DFT results

Crystal, Case, Functional, O-C bond length in the transition state (breaking bond) [angstrom], Magnitude of the imaginary frequency at the transition state in the rigid-slab approximation [1/cm], Transition-state net Bader charge of the adsorbate [e], Zero-point energy correction to the forward activation energy [eV]
the reaction HCOOH* → CHOH* + O* on Ir(111) precovered with 1.9 hfac per nm², "1.61 nm² cell, hfac: hexafluoroacetylacetonate", rev-vdW-DF2, 1.97, 333, -0.42, -0.03